Task: estimate the r2SCAN+rVV10 result for WZrSe3Te in P-3m1.
Answer: lattice parameter along the a axis 3.560 Å and lattice parameter c 26.67 Å

Q: What does WC give for Al incorporated on the Co sublattice in CoNiSi4 in Pmmn (1 of 4 replaced)?
A: The electronic density of states near the Fermi level (within about 0.4 eV) is 0.321 states/eV per atom.

Q: What does SOGGA give for the neutral Au vacancy (next to 6 Ag and 6 Au) in Au5Ag6Ga in C2/m (36 atoms/cell)?
A: The electronic density of states near the Fermi level (within about 0.4 eV) is 0.302 states/eV per atom.

Q: What does DFT-HSE06 give for a Ti3Mo2Pt(1 1 0) slab in P4/mmm (8.9 Å slab)?
A: The computed E_gap is 0.0 eV.

Q: What does DFT-HSE06 give for a BaMg3(0001) slab in P63/mmc (8.1 Å slab)?
A: The electron work function is 2.5 eV.

Q: What does r2SCAN+SOC give for Pt incorporated on the Ni sublattice in NiAlS2 in I-42d (25% Pt substitution)?
A: The total magnetic moment per cell is 3.963 μ_B and the magnitude of the largest atomic orbital magnetic moment is 0.103 μ_B.

Task: estimate the SevenNet-0 (machine-learned potential) result for ordered K2.5Na0.5P in P3m1.
Answer: highest Γ-point phonon frequency of the simulation cell 170.5 cm^-1

Task: estimate the DFT-HSE06 result for ordered Hf0.25Zr0.25Ti1.5Mn in I4/mmm.
Answer: electronic density of states near the Fermi level (within about 0.4 eV) 0.606 states/eV per atom, G_H 65.95 GPa, VRH Young's modulus 171.6 GPa, Voigt-Reuss-Hill Poisson ratio ν_VRH 0.301, polycrystalline longitudinal elastic wave velocity v_l 5.761 km/s and transverse acoustic velocity v_T in polycrystalline form 3.074 km/s

Task: estimate the r2SCAN+rVV10 result for Zr incorporated on the Cr sublattice in AlB2-type chromium diboride (1 of 8 replaced).
Answer: electronic density of states near the Fermi level (within about 0.4 eV) 0.328 states/eV per atom, near-E_F spin polarization 57.77 %, total magnetic moment per cell 14.14 μ_B and largest atomic spin magnetic moment 2.157 μ_B

Q: What does DFT-PBEsol give for Ba4SbI5 in C2/m?
A: The hole effective mass m_h* harmonically averaged over directions is 0.617 m₀, the G_H is 5.23 GPa, the VRH Young's modulus is 12.97 GPa, the Voigt-Reuss-Hill Poisson ratio ν_VRH is 0.241 and the polycrystalline longitudinal elastic wave velocity v_l is 1.852 km/s.

Q: What does DFT-PBEsol give for As incorporated on the Cr sublattice in B1 chromium nitride (1 of 16 replaced) (remark: not the ground state)?
A: The electronic density of states near the Fermi level (within about 0.4 eV) is 0.866 states/eV per atom, the near-E_F spin polarization is 52.59 %, the total magnetic moment per cell is 29.67 μ_B and the largest atomic spin magnetic moment is 1.801 μ_B.

Q: What does DFT-HSE06 give for the (11-20) surface of YScCSe in R3m (7.1 Å film)?
A: The computed E_gap is 1.8 eV.

Task: estimate the DFT-r2SCAN result for the neutral Ag vacancy (site 3 of 3) in ordered BaAg2Sn0.5Ge1.5 in P-4m2 (40 atoms/cell).
Answer: average outward relaxation of the first-neighbor shell around the defect -0.155 Å and largest host-atom relaxation distance 0.501 Å

Q: What does DFT-PBEsol give for HfMo3S4Te2Se2 in Cm?
A: The ΔE_f is -0.8 eV per atom.

Q: What does DFT-HSE06 give for ordered RbCl0.8I0.2 in C2/m?
A: The ΔE_f is -2.0 eV per atom.

Q: What does MS2 give for the (1 0 1) surface plane of cadmium sulfide (CdS) in P42/mnm (10.7 Å slab)?
A: The ionization potential (IP) is 6.1 eV.
Experiment gives CdS (P63mc) an ionisation energy of 7.21 eV.

Task: estimate the optPBE-vdW result for an InSn(11-20) slab in P-6m2 (14.6 Å slab) (remark: doubtful: the cells may differ in a second way, such as a distortion that only some of them made, so their differences needn't come from the stated change).
Answer: electron work function 4.2 eV

Task: estimate the HSE03 result for La2HfZrO7 in Imma.
Answer: computed maximum gap around the Fermi energy 5.465 eV and computed electronic gap between occupied and empty levels 5.465 eV

Task: estimate the DFT-HSE06 result for ScIn2Ga4AlAs8 in Pm.
Answer: ΔE_f -0.5 eV per atom

Q: What does DFT-r2SCAN give for Cl substituting for Ge (site 2 of 2) in 4H-Ge in P63/mmc (1 in 72) (remark: doubtful)?
A: The substitution energy E_sub is 1.8 eV.

Q: What does DFT-PBEsol give for BaSrSbCl in R3m?
A: The hole effective mass m_h* harmonically averaged over directions is 0.509 m₀, the G_H is 11.34 GPa, the VRH Young's modulus is 29.31 GPa, the elastic stiffness c11 is 44.76 GPa, the elastic stiffness c12 is 21.50 GPa and the elastic stiffness c13 is 17.45 GPa.

Q: What does DFT-HSE06 give for Cs2LiAgCl4 in P4mm?
A: The density is 3.506 g/cm³, the mean NN distance is 2.749 Å, the lattice parameter along the a axis is 5.016 Å, the lattice parameter c is 9.835 Å and the nearest-neighbor distance averaged over Cl atoms is 2.528 Å.

Task: estimate the DFT-r2SCAN result for the (010) surface of Ti2N2O in Cmc21 (12.0 Å film).
Answer: conduction band minimum below the vacuum level 2.5 eV

Q: What does PET-OMAD-S (machine-learned potential) give for TiNb7 in I4/mmm?
A: The G_H is 18.50 GPa, the VRH Young's modulus is 53.15 GPa, the elastic stiffness c11 is 163.9 GPa, the elastic stiffness c12 is 137.0 GPa, the elastic stiffness c13 is 118.6 GPa and the elastic stiffness c33 is 182.2 GPa.